DFT results

1. cubic PdAg₇ (Fm3̄m, #225): PBEsol electronic density of states near the Fermi level (within about 0.2 eV) 0.244 states/eV per atom, Hill-averaged shear modulus GH 41.75 GPa, Hill-averaged Young's modulus 113.1 GPa, elastic constant C11 159.6 GPa, elastic constant C12 114.0 GPa, elastic constant C44 62.51 GPa
2. tetragonal Sc₃Co₂Ga (P4/mmm, #123): optB86b-vdW electronic density of states near the Fermi level (within about 0.2 eV) 0.519 states/eV per atom, spin polarization near EF 30.52 %, maximum local spin moment 0.624 μ_B
3. orthorhombic Hf₂Ti₂N₃ (Imm2, #44): PBEsol (remark: doubtful: the average over energy may be far from the value at the Fermi level itself, and can even change the other way) electronic density of states near the Fermi level (within about 0.2 eV) 0.435 states/eV per atom
4. orthorhombic TiTaCSi (Pmm2, #25), lattice parameters set to TiVCSi values: vdW-DF2 electronic density of states near the Fermi level (within about 0.2 eV) 0.597 states/eV per atom
5. cubic PtIn₄ (Pm3̄m, #221), lattice parameters set to CoIn₄ values: HSEsol electronic density of states near the Fermi level (within about 0.2 eV) 0.345 states/eV per atom
6. TiTaAl2 (P2/m): SG4 electronic density of states near the Fermi level (within about 0.2 eV) 0.899 states/eV per atom, Fermi-surface average of vF 2.805 10⁵ m/s
7. orthorhombic Pt₅Al₃ (Cmmm, #65): r2SCAN electronic density of states near the Fermi level (within about 0.2 eV) 0.292 states/eV per atom
8. tetragonal YZn₃Ga₄ (P4/mmm, #123): r2SCAN electronic density of states near the Fermi level (within about 0.2 eV) 0.165 states/eV per atom
9. monoclinic ordered Hf₀.₂₅Zr₀.₇₅Ga (Cm, #8): SG4 electronic density of states near the Fermi level (within about 0.2 eV) 0.574 states/eV per atom
10. orthorhombic ScTa₅ (Cmmm, #65), lattice parameters set to ScMo₅ values: vdW-DF-cx electronic density of states near the Fermi level (within about 0.2 eV) 1.387 states/eV per atom
11. orthorhombic ZrGe₂ (Fddd, #70), lattice parameters set to TaGe₂ values: HSEsol+SOC electronic density of states near the Fermi level (within about 0.2 eV) 0.241 states/eV per atom
12. tetragonal Pd₅AgS (P4/mmm, #123): r2SCAN+rVV10 (remark: doubtful) electronic density of states near the Fermi level (within about 0.2 eV) 0.504 states/eV per atom
13. trigonal RuPt₂ (P3̄m1, #164): r2SCAN electronic density of states near the Fermi level (within about 0.2 eV) 1.234 states/eV per atom, Fermi-surface average of vF 4.196 10⁵ m/s, Hill-averaged shear modulus GH 111.5 GPa, Hill-averaged Young's modulus 296.4 GPa, elastic constant C11 455.4 GPa, elastic constant C12 228.9 GPa
14. tetragonal Fe₂CrCSn (P4/mmm, #123), uniaxial [001] strain of -1.5%: mBEEF electronic density of states near the Fermi level (within about 0.2 eV) 0.701 states/eV per atom, spin polarization near EF -40.63 %, maximum local spin moment 2.381 μ_B, strain energy Es 1.996 meV atom⁻¹, σ (uniaxial, tension positive) -3.430 GPa
15. tetragonal Ta₃In (P4/mmm, #123), biaxially strained by -1.2% in the (100) plane: HSE06 electronic density of states near the Fermi level (within about 0.2 eV) 0.430 states/eV per atom, Fermi-surface average of vF 4.238 10⁵ m/s, strain energy Es 3.561 meV atom⁻¹, mean in-plane normal stress in the tension-positive convention -2.800 GPa
16. cubic Hf₄C₃N (Pm3̄m, #221): LDA electronic density of states near the Fermi level (within about 0.2 eV) 0.182 states/eV per atom